Ba<sub>2</sub>Pd<sub>6</sub>ZnGe (C2/m)
functional: r²SCAN
modulus of rigidity: 27.9 GPa
Young's modulus of elasticity: 74.7 GPa
Poisson ratio (ν): 0.34
mass per unit volume: 8.04 g/cm^3
bulk modulus under hydrostatic loading: 75.4 GPa
A^U: 0.43

GdCoSi<sub>2</sub> (Cmcm)
functional: r²SCAN
modulus of rigidity: 67.3 GPa
Young's modulus of elasticity: 172 GPa
Poisson ratio (ν): 0.28
mass per unit volume: 6.92 g/cm^3
bulk modulus under hydrostatic loading: 128 GPa
A^U: 0.18

TaNiAu (Imm2)
functional: r²SCAN
modulus of rigidity: 56.9 GPa
Young's modulus of elasticity: 157 GPa
Poisson ratio (ν): 0.38
mass per unit volume: 16.1 g/cm^3
bulk modulus under hydrostatic loading: 217 GPa
A^U: 5.9

VCu<sub>4</sub>Zn<sub>5</sub> (P4/mmm)
functional: r²SCAN
modulus of rigidity: 50.1 GPa
Young's modulus of elasticity: 133 GPa
Poisson ratio (ν): 0.33
mass per unit volume: 8.24 g/cm^3
bulk modulus under hydrostatic loading: 131 GPa
A^U: 3.5

Hf<sub>2</sub>AlGe<sub>4</sub> (P-4m2)
functional: r²SCAN
modulus of rigidity: 61.3 GPa
Young's modulus of elasticity: 155 GPa
Poisson ratio (ν): 0.26
mass per unit volume: 8.60 g/cm^3
bulk modulus under hydrostatic loading: 108 GPa
A^U: 0.67

C<sub>12</sub>H<sub>12</sub>CoN<sub>2</sub>O<sub>6</sub>V<sub>2</sub> (P-1)
functional: r2SCAN+rVV10
modulus of rigidity: 11.5 GPa
Young's modulus of elasticity: 29.1 GPa
Poisson ratio (ν): 0.27
mass per unit volume: 2.03 g/cm^3
bulk modulus under hydrostatic loading: 15.4 GPa
A^U: 5.3

Ca<sub>2</sub>Ag<sub>3</sub>Al (P6<sub>3</sub>/mmc)
functional: r²SCAN
modulus of rigidity: 30.5 GPa
Young's modulus of elasticity: 78.6 GPa
Poisson ratio (ν): 0.29
mass per unit volume: 5.55 g/cm^3
bulk modulus under hydrostatic loading: 62.7 GPa
A^U: 0.11

MgSO<sub>4</sub>·5H<sub>2</sub>O (P-1)
functional: r2SCAN+rVV10
modulus of rigidity: 19.2 GPa
Young's modulus of elasticity: 49.7 GPa
Poisson ratio (ν): 0.30
mass per unit volume: 2.00 g/cm^3
bulk modulus under hydrostatic loading: 40.1 GPa
A^U: 0.64
measured: density = 1.93 g/cm³ (pentahydrite)